First-principles data

We ran HSE03 on a trigonal Te(10$\bar{1}$1) slab (9.5 Å thick film) (remark: doubtful: the step to a band edge, which was taken from another method's bands, may not hold here) and found that its E$_{vac}$ − E$_{VBM}$ is 4.75 eV. In the lab, Te (P3121) shows an ionisation energy of 4.9 eV (sum of gap and electron affinity). We ran PBE+D3(BJ) on a two-dimensional (2D) nanosheet of As$_2$Se$_3$ in #12 (1L) and found that its E$_{vac}$ − E$_{VBM}$ is 5.14 eV. When PdPt$_3$Si$_2$ in #21 is calculated with PET-OMat-S (machine-learned potential), the modulus of rigidity (Hill average) is 45.72 GPa, the E$_{VRH}$ is 126.8 GPa and the ν$_H$ is 0.386. When MoTa3O8 in Cm is calculated with DFT (PBE), the density of states N(E) averaged over approximately E$_F$ ± 0.4 eV is 0.242 states/eV per atom and the electron spin polarization in an energy window around E$_F$ is -23.59 %.